DFT results

Compound & Symmetry & System & Theory & Remark & Result \\
\hline
hawleyite (cadmium sulfide) & - & +1% uniaxial strain parallel to [111] & Stillinger-Weber (force field) & - & strain-induced change in total energy 0.857 meV per atom; stress along the uniaxial loading direction (positive for tension) 1.105 GPa \\
rock-salt lithium hydride & - & applied [110]–[001] shear of +3.6% & PBE & - & strain-induced change in total energy 1.598 meV per atom; shearing stress 1.765 GPa \\
WSnO₅ & No. 9 & -3% axial strain along [010] at fixed cross-section & PBEsol & - & strain-induced change in total energy 6.412 meV per atom; stress along the uniaxial loading direction (positive for tension) -5.536 GPa \\
RhGe & Pnma & +1.6% uniaxial strain along [100] & PET-OMAD-S (machine-learned potential) & - & strain-induced change in total energy 1.798 meV per atom; stress along the uniaxial loading direction (positive for tension) 2.546 GPa \\
anatase titanium dioxide & No. 141 & under biaxial strain of +2.4% in the (001) plane & MACE-MPA-0 (machine-learned potential) & - & strain-induced change in total energy 11.03 meV per atom; average in-plane stress (tensile positive) 6.269 GPa \\
B-tantalum pentoxide & - & under biaxial strain of +2.25% in the (010) plane & PET-MAD-S 1.6 (machine-learned potential) & - & strain-induced change in total energy 9.604 meV per atom; average in-plane stress (tensile positive) 5.687 GPa \\
wurtzite GaN & P63mc & -1.5% biaxial strain in the (0001) plane & Tersoff (force field) & - & strain-induced change in total energy 6.905 meV per atom; average in-plane stress (tensile positive) -6.589 GPa \\
aluminum nitride & - & -4.5% axial strain along [112̄0] at fixed cross-section & r2SCAN & doubtful: it includes the strain energy of another functional's geometry & strain-induced change in total energy 14.40 meV per atom \\
NiRuCl₆ & - & 2D sheet, ε_biax = +1% in plane & LDA & - & strain-induced change in total energy 1.544 meV per atom; mean in-plane stress (σxx + σyy)/2 (negative in compression) 0.664 N/m \\
Ge9Si & R3m & +3% biaxial strain in the (10-10) plane, other dimensions held & PET-MAD-S 1.6 (machine-learned potential) & - & strain-induced change in total energy 18.43 meV per atom; average in-plane stress (tensile positive) 4.050 GPa \\
2H-silicon carbide & - & (0001)-plane biaxial strain: +1.5%, cell clamped out of plane & PBEsol & - & strain-induced change in total energy 8.331 meV per atom; average in-plane stress (tensile positive) 8.630 GPa \\
MoSiC2 & P63mc & +1% biaxial strain in the (0001) plane & PBE & - & strain-induced change in total energy 3.101 meV per atom; average in-plane stress (tensile positive) 4.325 GPa \\
ordered Y₃Sc₀.₅In₀.₅N₄ & No. 12 & applied [001]–[010] shear of +3.6% & SevenNet-l3i5+D3(BJ) (machine-learned potential) & - & strain-induced change in total energy 5.636 meV per atom; shearing stress 3.614 GPa \\
MnRhGe & P-62m & -3% uniaxial strain along [1-100], other dimensions held & SevenNet-l3i5 (machine-learned potential) & - & strain-induced change in total energy 9.614 meV per atom; stress along the uniaxial loading direction (positive for tension) -6.932 GPa \\
ordered Cd₀.₅Hg₀.₅S₀.₅Te₀.₅ & No. 156 & under biaxial strain of +2% in the (0001) plane & Stillinger-Weber (force field) & - & strain-induced change in total energy 6.670 meV per atom; average in-plane stress (tensile positive) 1.835 GPa \\
NiPdGeSi & No. 6 & -2% uniaxial strain parallel to [100] & PET-OMat-S (machine-learned potential) & - & strain-induced change in total energy 1.549 meV per atom; stress along the uniaxial loading direction (positive for tension) -1.743 GPa \\
ordered Cd₀.₅Hg₀.₅Se₀.₂₅S₀.₂₅Te₀.₅ & No. 25 & under biaxial strain of -1.5% in the (010) plane & PET-MAD-S 1.6 (machine-learned potential) & - & strain-induced change in total energy 3.191 meV per atom; average in-plane stress (tensile positive) -1.076 GPa \\
ZnSiO3 & Ibam & -2.25% biaxial strain in the (001) plane & PBE & - & strain-induced change in total energy 6.609 meV per atom; average in-plane stress (tensile positive) -3.033 GPa \\
TlMo₃Te₃ & No. 176 & -0.75% uniaxial strain parallel to [112̄0] & PET-OMat-S (machine-learned potential) & - & strain-induced change in total energy 0.115 meV per atom; stress along the uniaxial loading direction (positive for tension) -0.218 GPa \\
MgI₂O₆ & No. 4 & applied [010]–[001] shear of +4.5% & PBE & - & strain-induced change in total energy 2.435 meV per atom; shearing stress 1.094 GPa \\
MnCr2O4 & F-43m & +2% biaxial strain in the (001) plane & rigid-ion Morse (force field) & - & strain-induced change in total energy 4.430 meV per atom; average in-plane stress (tensile positive) 3.179 GPa \\
MoW₂S₆ & No. 156 & under biaxial strain of -1.5% in the (0001) plane & GFN1-xTB (tight binding) & doubtful: it relaxed to a cell whose proportions differ from the given one's by over 8% & strain-induced change in total energy 5.492 meV per atom; average in-plane stress (tensile positive) -3.530 GPa \\
CuInSe2 & P-4m2 & +2% biaxial strain in the (001) plane & PBEsol+D3 & - & strain-induced change in total energy 3.231 meV per atom; average in-plane stress (tensile positive) 1.059 GPa \\
MoTaS₂Se₂ & No. 156 & under biaxial strain of +3% in the (0001) plane & PBE+D3(BJ) & - & strain-induced change in total energy 23.82 meV per atom; average in-plane stress (tensile positive) 6.468 GPa \\